We ran ωB97X-D3(BJ) on the Rh(CO)4 + CHF3 abstraction channel of the gas-phase RhH(CO)4 + CF3 reaction and found that its Hirshfeld charge on the Rh in the first product is 0.12 e, its C-H distance (new bond in the second product) is 1.10 Å, its C-H Mayer bond order (new bond in the second product) is 0.99 and its Hirshfeld charge on the C in the second product is 0.21 e.